DFT results

crystal  system  theory  remark  result
Cu (111), bare  reaction [C4H9S]* + HfI4 → I* + [C4H9S]HfI3 at a full inhibitor layer of butanethiol (bound by BuSH → C4H9S* + ½ H2; 6.1 per nm²), less one molecule per cell,, 1.48 nm² of surface per supercell  rev-vdW-DF2//r2SCAN+rVV10  not checked against measurements; the separated products may be too high  reaction energy (from the separated reactants to the separated products) -0.11 eV
scission of surface-bound Al(CH3)3F into surface-bound Al(CH3)2F and CH3 on Mo(111)  -  RPBE//rev-vdW-DF2  this method puts whole depositions too far uphill  reaction energy (each species adsorbed separately) -1.36 eV
reaction Rh(acac)2* + O* → Rh(acac)* + CH3C(O)2CHC(CH3)O* on Rh(211)  acac: acetylacetonate  optB88-vdW//rev-vdW-DF2  this method puts whole depositions too far uphill  reaction energy (each species adsorbed separately) 0.51 eV
the reaction cyclo[C(CH3)CH2CH2CH2CH2]* → cyclo[C(CH3)CH2CH2CH2CH]* + H* on Si-terminated ZrSi2(021) (axes c < a < b)  -  RPBE//rev-vdW-DF2  not checked against measurements  reaction energy (each species adsorbed separately) 0.22 eV
non-crystalline In2O3  reaction In-O + HF → In-F + H-O of one molecule with one In-O bond, for cleavage of one 2.08 Å bond selected for a low transition-state energy, where the attacked In has 5 O neighbors and the departing O has 3 In neighbors, with angles of 118° and 119° to the bond at that O  PBE0-D3(BJ) on r2SCAN+rVV10 geometries  the same calculation in r2SCAN+rVV10 missed its lab check on reaction energies; a learned potential made the glass; other bonds change too; the search is unsure in glasses with a metal; the molecule falls apart with no barrier; the attacked bond doesn't fully break; the energy may include a settling of the glass  reaction energy (from the free gas and the empty glass, negative if favourable) -0.80 eV
bare Ru(0001)  reaction Co(C5H5)(CO)* → Co(C5H5)* + CO* (further dissociation; following CoCp(CO)2 → Co(C5H5)(CO)* + CO*; the grafted Co is bonded to three Ru of the surface), 1.01 nm² cell  RPBE//r2SCAN+rVV10  not checked against measurements; a structure isn't fully relaxed  reaction energy (to the product, at the best site found) -0.17 eV
CN* dissociation to C* and N* on the Al/Sc termination of Al3Sc(111)  -  rev-vdW-DF2  not checked against measurements; the surface itself rearranges; an adsorbed atom has sunk below the surface  reaction energy (each species adsorbed separately) -0.87 eV
*Al(C2H5)2 + *RuCl2(CO)3 → *Al(C2H5)2Cl + *RuCl(CO)3 on Al-terminated RuAl(100)  -  optB88-vdW//rev-vdW-DF2  this method puts whole depositions too far uphill  reaction energy (each species adsorbed separately) -1.20 eV
reaction Mo((CH3)3CN)2(N(CH3)2)* → Mo((CH3)3CN)2* + N(CH3)2* on Si-terminated hexagonal MoSi2(10-11)  -  RPBE//rev-vdW-DF2  this method puts whole depositions too far uphill  reaction energy (each species adsorbed separately) -0.16 eV
amorphous Al2O3 with 7.2 OH per 100 Å² of surface  reaction MoCl5 → MoCl4* + Cl* at a full inhibitor layer of methanesulfonic acid (bound by MeSO3H + OH* → CH3SO3* + H2O; 3.6 per nm²), 1.11 nm² of surface per supercell  r2SCAN+rVV10  not checked against measurements; a surface atom is drawn up, over an unknown barrier; one patch of a glass that a learned potential made; the slab has a lower form  reaction energy (from the separated reactants to the adsorbed products) -0.14 eV
the reaction CH2N(CH2)CHC* → CH2N(CH)CHC* + H* on Ni-terminated δ-Ni2Si(100) (axes b < a < c)  -  rev-vdW-DF2  not checked against measurements  reaction energy (each species adsorbed separately) 0.55 eV
amorphous SiO2 with 4.1 OH per 100 Å² of surface  reaction Si(OH)(OtBu)3 → C12H27O4Si* + H* (by O-H scission, opening one of the surface's Si-O bonds; Si(OH)(OtBu)3 = tris(tert-butoxy)(hydroxy)silane), 1.45 nm² of surface per supercell  r2SCAN+rVV10  not checked against measurements; one patch of a glass that a learned potential made; the slab has a lower form  reaction energy (from the separated reactants to the adsorbed products, with the surface annealed) -1.61 eV
reaction Al(CH3)(Cp)* → Al(CH3)* + (Cp)* on Al-terminated Al3Ta(110)  -  optB88-vdW//rev-vdW-DF2  this method puts whole depositions too far uphill  reaction energy (each species adsorbed separately) 0.11 eV
BH2F* → BH2* + F* on W(110)  -  r2SCAN+rVV10//rev-vdW-DF2  not checked against measurements  reaction energy (each species adsorbed separately) -0.34 eV
reaction C2H6* → 2 CH3* on Al-terminated γ-TiAl(110)  -  RPBE//rev-vdW-DF2  not checked against measurements  reaction energy (each species adsorbed separately) 0.71 eV
clean Si(001)-2×1  reaction Ge (adatom) + Si (top layer) → Ge (top layer) + Si (adatom) (an adatom's exchange into the top layer), 2.36 nm² cell  RPBE//r2SCAN+rVV10  not checked against measurements; a bare dimer is flat rather than buckled in some state  reaction energy 0.63 eV; reaction energy (to the product, at the best site found) 0.35 eV
SiCl2I2* decomposition to SiCl2I* + I* on the Si termination of C49-TiSi2(021) in the a < c < b cell setting  -  RPBE//rev-vdW-DF2  not checked against measurements; the surface itself rearranges; a bond is so stretched that an adsorbate may be little more than its pieces  reaction energy (each species adsorbed separately) -0.77 eV
CH3CHCHC* → CH2CHCHC* + H* on Al/Ni-terminated NiAl(110)  -  optB88-vdW//rev-vdW-DF2  not checked against measurements  reaction energy (each species adsorbed separately) 0.37 eV
clean Si(001)-(2×1) apart from the reaction site  reaction SiH3* → SiH2* + H* (decomposition of an adsorbed fragment; the group's H moves to a surface Si atom that is three or more bonds from its site, and its Si atom bonds to a surface Si atom that is two bonds from its site) at the two atoms of one dimer (Si-SiH3 and Si-H), slab model with a 2.36 nm² lateral cell  rev-vdW-DF2//r2SCAN+rVV10  not checked against measurements; a bare dimer is flat rather than buckled in some state  reaction energy -0.35 eV; reaction energy (to the product, at the best site found) -0.76 eV
β-Si3N4(0001) (surface groups per nm²: 6.0 Si-H, 6.0 NH)  reaction Si-H* + BuSH → Si-SBu* + H2 (BuSH = butanethiol), 1.50 nm² of surface per supercell  optB88-vdW//r2SCAN+rVV10  not checked against measurements  reaction energy (from the separated reactants to the adsorbed products) -0.86 eV; reaction energy (from the separated reactants to the separated products) -0.77 eV; desorption energy of the gaseous product 0.09 eV
the reaction HN(CH3)2* → N(CH3)2* + H* on Si-terminated TiSi(210) (axes b < c < a)  -  r2SCAN+rVV10//rev-vdW-DF2  not checked against measurements  reaction energy (each species adsorbed separately) 0.38 eV
the reaction SiH4* → SiH3* + H* on Si-terminated TaSi2(10-12)  -  optB88-vdW//rev-vdW-DF2  not checked against measurements  reaction energy (each species adsorbed separately) -0.50 eV
reaction NbF* + H* → Nb* + HF* on Si-terminated NbSi2(10-12)  -  rev-vdW-DF2  this method puts whole depositions too far uphill; the surface itself rearranges  reaction energy (each species adsorbed separately) 2.37 eV
scission of surface-bound CH2CO into surface-bound CH2 and CO on Co(0001)  -  RPBE//rev-vdW-DF2  not checked against measurements  reaction energy (each species adsorbed separately) -0.66 eV
α-AlF3(01-12) with one extra AlF3 formula unit  ligand transfer F* + BCl3 → Cl* + BFCl2, which hands Cl to the added Al atom (originally bonded to 5 F; already with 2 Cl in place of as many F), periodic surface cell, 1.92 nm² in area  r2SCAN+rVV10  not checked against measurements; a state may be metastable  reaction energy (from the separated reactants to the separated products, in the surface's lowest form found) -0.16 eV
surface step AlH3(N(CH3)3)* → AlH3* + N(CH3)3* on the Al/Co-terminated CoAl(110) surface  -  optB88-vdW//rev-vdW-DF2  this method puts whole depositions too far uphill  reaction energy (each species adsorbed separately) 0.28 eV
CCHCHC* → CHCHC* + C* on Ir(211)  -  optB88-vdW//rev-vdW-DF2  not checked against measurements  reaction energy (each species adsorbed separately) -0.35 eV
pristine monoclinic HfO2(-111)  etch step NF3(g) → F (on 1 Hf) + NF2 (on 1 Hf) (NF3 breaking its N-F bond), periodic surface cell, 1.31 nm² in area  RPBE//r2SCAN+rVV10  not checked against measurements; its electronic state is in doubt  reaction energy (from the separated reactants to the product) 0.02 eV
(2×1)-reconstructed Ge(001) with one substitutional B opposite the first atom in the same dimer and H coverage outside the active site  reaction Cl* + H* → HCl(g) (recombinative desorption) at neighbouring atoms of two dimers in one row (Ge-Cl and Ge-H), no H on B, 2.56 nm² surface cell  rev-vdW-DF2//r2SCAN+rVV10  not checked against measurements  reaction energy (to the separated products) 1.77 eV
CH2CH* → C2H2* + H* on Pt(111)  -  r2SCAN+rVV10//rev-vdW-DF2  not checked against measurements  reaction energy (each species adsorbed separately) -0.15 eV
reaction Al(CH3)* → Al* + CH3* on Al-terminated θ-CuAl2(001)  -  RPBE//rev-vdW-DF2  this method puts whole depositions too far uphill  reaction energy (each species adsorbed separately) -0.16 eV
dissociation of adsorbed Al(CH3)2ClI into adsorbed Al(CH3)ClI and CH3 on the Al-terminated Al3Ti(110) surface  -  optB88-vdW//rev-vdW-DF2  this method puts whole depositions too far uphill  reaction energy (each species adsorbed separately) -0.21 eV